Simulation summary

* monoclinic Mg2Si2PSbAs2 (C2), biaxially strained by -3% in the (001) plane: r2SCAN (remark: without LO-TO splitting) highest zone-center phonon 478 cm-1